Calculated properties

crystal, case, method, remark, activation energy from the adsorbed reactant [eV]
reaction Co(tmeda)Cl* → CoCl* + tmeda* on Co/Si-terminated CoSi2(110), tmeda: tetramethylethylenediamine, r2SCAN+rVV10//rev-vdW-DF2, the same calculation in rev-vdW-DF2 missed its lab check; DFT didn't follow the whole path, 0.74
reaction Mo(PhMe)2* → Mo(PhMe)* + PhMe* on Mo(110) precovered with 9.1 H per nm², A = 1.75 nm², rev-vdW-DF2, "this method missed its lab check on clean surfaces' barriers; the path may rise further; only an estimate, as no saddle converged", 0.90